Computed values

InGaZnO₄ (amorphous, low density, 5.24 g/cm³), O atom (bonded to 3 Ga; 3.80 Å from the defect) at an O vacancy holding one H (charge +1; as H on metal; the missing O was bonded to 2 In and 1 Ga; nearest metals In at 2.0 Å, Ga at 2.0 Å, In at 2.1 Å, Ga at 3.0 Å and In at 3.5 Å) by LAK on r2SCAN geometries (remark: such values missed their lab check; a learned potential made the glass) -> quadrupole coupling C_Q of ¹⁷O 4.50 MHz
amorphous In-Ga oxide (In:Ga = 3:1), O atom (bonded to 3 In and 1 Ga; 2.62 Å from the defect) at an O vacancy (charge 0; the missing O was bonded to 1 In and 2 Ga; nearest metals Ga at 2.0 Å, In at 2.0 Å, Ga at 2.7 Å, Ga at 3.2 Å and In at 3.5 Å) by HSE06 on r2SCAN geometries (remark: such values missed their lab check; a learned potential made the glass) -> quadrupole coupling C_Q of ¹⁷O 3.29 MHz
a-InGaZnO (In:Ga:Zn = 3:1:1), O atom (bonded to 1 In, 1 Ga and 2 Zn; 2.85 Å from the defect) at interstitial H (charge +1; as a hydroxyl; nearest metals Ga at 2.4 Å, Zn at 2.7 Å, Zn at 2.8 Å, Zn at 2.9 Å and Ga at 3.0 Å) by LAK on r2SCAN geometries (remark: such values missed their lab check; a learned potential made the glass) -> quadrupole coupling C_Q of ¹⁷O 2.59 MHz
a-In-Zn-O (cation ratio In:Zn = 5:1), O atom (bonded to 3 In; 2.91 Å from the defect) at an O vacancy (charge +2; the missing O was bonded to 4 In; nearest metals In at 2.3 Å, In at 2.5 Å, In at 2.6 Å, In at 2.7 Å and Zn at 3.2 Å) by LAK on r2SCAN geometries (remark: such values missed their lab check; a learned potential made the glass) -> quadrupole coupling C_Q of ¹⁷O 4.29 MHz
a-InGaZnO (In:Ga:Zn = 4:2:3), O atom (bonded to 3 In and 1 Zn; 3.80 Å from the defect) at interstitial H (charge -1; as H on metal; nearest metals Ga at 1.8 Å, In at 1.8 Å, Zn at 2.5 Å, In at 2.8 Å and Ga at 2.8 Å) by r2SCAN (remark: such values missed their lab check; a learned potential made the glass; usually not the lowest form at this charge) -> quadrupole coupling C_Q of ¹⁷O 2.97 MHz, field-gradient asymmetry η 0.65
a-In-Zn-O (cation ratio In:Zn = 1:2), O atom (bonded to 1 In and 3 Zn; 2.96 Å from the defect) at an O vacancy holding two H (charge +2; as one H on metal and a hydroxyl; the missing O was bonded to 2 In and 2 Zn; nearest metals Zn at 2.0 Å, In at 2.1 Å, In at 2.6 Å, Zn at 3.0 Å and Zn at 3.0 Å) by r2SCAN (remark: such values missed their lab check; a learned potential made the glass) -> quadrupole coupling C_Q of ¹⁷O -2.15 MHz, field-gradient asymmetry η 0.51
amorphous In-Ga oxide (In:Ga = 2:1), O atom (bonded to 1 In and 2 Ga at 1.84 to 2.10 Å), defect-free, quenched sample 1 by r2SCAN with semicore states (remark: such values missed their lab check; a learned potential made the glass) -> quadrupole coupling C_Q of ¹⁷O 4.34 MHz
a-InGaZnO (In:Ga:Zn = 2:1:1), O atom (bonded to 1 In and 2 Ga; 2.80 Å from the defect) at an O vacancy holding one H (charge -1; as H on metal; the missing O was bonded to 1 Ga and 2 Zn; nearest metals Zn at 1.6 Å, Ga at 1.6 Å, Zn at 2.2 Å, Zn at 2.6 Å and In at 3.3 Å) by LAK on r2SCAN geometries (remark: such values missed their lab check; a learned potential made the glass; the structure isn't a minimum in HSE06; it may ionize in a larger cell; metals trap two of the electrons, and in HSE06 such forms are almost never as stable as charge +1) -> quadrupole coupling C_Q of ¹⁷O 4.90 MHz
a-InGaZnO (In:Ga:Zn = 1:1:2), O atom (bonded to 1 Ga and 2 Zn; 3.05 Å from the defect) at an O vacancy holding two H (charge 0; as two H on metals; the missing O was bonded to 2 In and 2 Zn; nearest metals Zn at 1.8 Å, In at 2.2 Å, In at 2.4 Å, Zn at 3.0 Å and Ga at 3.4 Å) by LAK on r2SCAN geometries (remark: such values missed their lab check; a learned potential made the glass) -> quadrupole coupling C_Q of ¹⁷O 3.33 MHz
a-InGaZnO (In:Ga:Zn = 2:2:1), O atom (bonded to 2 In, 1 Ga and 1 Zn; to 1 In, 1 Ga and 2 Zn without the defect; 3.31 Å from the defect) at interstitial H (charge -1; as a hydroxyl; nearest metals Zn at 2.5 Å, In at 2.6 Å, In at 2.6 Å, Zn at 2.9 Å and Ga at 3.0 Å) by HSE06 on r2SCAN geometries (remark: such values missed their lab check; a learned potential made the glass; metals trap two of the electrons, and in HSE06 such forms are almost never as stable as charge +1; includes a lasting rearrangement of the glass) -> quadrupole coupling C_Q of ¹⁷O -3.17 MHz
a-Ga-Zn-O (cation ratio Ga:Zn = 1:2), O atom (bonded to 1 Ga and 2 Zn; 2.76 Å from the defect) at interstitial H (charge -1; as H on metal; nearest metals Zn at 1.7 Å, Zn at 1.7 Å, Zn at 2.8 Å, Ga at 2.8 Å and Zn at 3.1 Å) by HSE06 on r2SCAN geometries (remark: such values missed their lab check; a learned potential made the glass; usually not the lowest form at this charge; the sign means little, as η is near 1) -> quadrupole coupling C_Q of ¹⁷O 3.98 MHz
a-InGaZnO (In:Ga:Zn = 1:3:2), O atom (bonded to 1 In and 2 Ga; 1.63 Å from the defect) at an O vacancy holding two H (charge +2; as one H on metal and a hydroxyl; the missing O was bonded to 2 In and 1 Ga; nearest metals Ga at 1.9 Å, In at 2.1 Å, In at 2.2 Å, Ga at 3.2 Å and Ga at 3.2 Å) by LAK on r2SCAN geometries (remark: such values missed their lab check; a learned potential made the glass) -> quadrupole coupling C_Q of ¹⁷O 3.71 MHz